Computed values

With r2SCANh, we obtain for Sr16Ge16O47S (space group I4/mmm) a magnetic moment of 0.00 Bohr magnetons per atom. Calculations on zinc-blende cupric oxide with r2SCAN meta-GGA yield a magnetic moment of 0.47 Bohr magnetons per atom. Calculations on Mn2V3O8 (space group #186) with r2SCAN meta-GGA yield a magnetic moment of 0.00 Bohr magnetons per atom. Calculations on SrIr2Ga3 (space group #63) with r2SCAN meta-GGA yield a magnetic moment of 0.00 Bohr magnetons per atom.